| Compound | Space group | Case | Functional | Remark | Result |
|---|---|---|---|---|---|
| Ag-Cu compound Ag₃Cu₇ | P4/mmm | (101) surface plane, 11.2 Å film | HSE | - | work function 4.17 eV |
| Ti-Cu-Ga compound Ti₆CuGa₂ | P-62m | (10-10) surface plane, 12.6 Å film | r²SCAN | - | work function 4.14 eV |
| potassium manganese chloride (KMnCl₃) | P4/mbm | (101) surface plane, 8.1 Å film | r²SCAN | not the ground state | maximum spin magnetic moment on a single atom 4.475 μB |
| Mn-Ga compound Mn₅Ga₆ | Immm | (001) surface plane, 17.7 Å film | HSE12 | doubtful: it includes the strain energy of another functional's geometry | surface formation energy 0.55 J/m^2 |
| InGaBP₃ | Cm | - | HSE | - | minimum distance between any two atoms 1.972 angstrom |
| ordered Mg₂.₅Zn₀.₅Ga | P6₃/mmc | Li atom occupying a Mg lattice site (4-fold site), 1 in 30 | GGA-PBEsol | - | density of electronic states g(E) within roughly 0.4 eV on either side of the Fermi level 0.281 states/eV per atom |
| Au6CuIn2 | P42/mnm | (100) surface, 8.8 Å film | GGA-PBEsol | - | calculated bandgap 0.00 eV |
| WC-type MoC | - | - | GGA-PBEsol | - | average volume per atom 10.2 Å³/atom |
| Zn₆Te₅S | P31m | - | Stillinger-Weber (force field) | - | modulus of rigidity (Hill average) 25.11 GPa; Young's modulus E in the Hill approximation 66.88 GPa; ω_max(Γ) of the simulation cell 413.2 1/cm; ΔE_mix vs. P63mc ZnTe and P63mc ZnS 13.40 meV/atom; Poisson's ratio (Hill) 0.332; longitudinal wave speed c_L in a polycrystal 4.262 km/s |
| Ca3PdIn3Sn2 | P-62m | (10-10) surface, 6.5 Å film | r2SCAN+D3(BJ)-ATM | - | surface formation energy 0.97 J/m^2 |
| Fe-Co-Pt compound FeCo₄Pt | P6/mmm | (10-10) surface plane, 13.8 Å film | HSE | doubtful: the cells may be in different spin or electronic states, so their differences needn't come from the stated change | work function 4.17 eV |
| Ra2PdO3 | Immm | neutral O vacancy (next to 2 Pd), 30-atom cell | HISS | - | calculated largest E_g near the Fermi energy 1.113 eV; calculated electronic gap between occupied and empty levels 1.095 eV |
| Mo9Pt2Ag | P2/m | Nb substituting for Mo (site 2 of 4), 1 in 18 | r²SCAN | - | lattice parameter a 5.614 angstrom; unit-cell edge length b 3.951 angstrom; c-axis lattice parameter 8.874 angstrom; average distance from the dopant site to its 12 nearest neighbors 2.839 angstrom; ΔV/V (per-atom volumes) 0.682 % |
| Sr₂Ti₂Bi₂OF₂ | I4/mmm | (100) surface plane, 8.1 Å film | GGA-PBEsol | - | density of electronic states g(E) within roughly 0.2 eV on either side of the Fermi level 0.481 states/eV per atom |
| Li4Ba4Bi3Sb | I4mm | - | r²SCAN | - | calculated bandgap 0.54 eV |
| thallium fluoride (TlF) | - | (010) surface slab, about 9 Å thick, with In for the outermost Tl | rVV10 | - | electron affinity χ 3.43 eV |